Simulation summary

Mo [Im-3m], randomly placed Re atoms on Mo sites, 25.0 per 100 lattice sites by PBEsol -> Fermi-level DOS per atom 0.85 states/(eV atom)
TiSi2 [Fddd], randomly placed Mo atoms on Ti sites, 11.9 per 100 lattice sites, or 36% of the Ti sites by PBEsol -> Fermi-level DOS per atom 0.36 states/(eV atom)